Simulation summary

free-standing (100) slab of polar orthorhombic (Pca21) Hf0.5Zr0.5O2 with 6 cation layers, polar axis c, Hf and Zr in alternating planes, 1×2 cell, bare, doped with 1 Zn for Hf and 1 O vacancy per 51 Å² cell, dopants in the second cation layer at the face with the lower vacuum level before doping / r2SCAN+rVV10 (remark: this method missed its lab check; the doped film is only metastable with the dopants in the middle; includes a rearrangement of a face with the dopants in the middle) / segregation energy from the film's middle (negative if favorable) -0.536 eV per Zn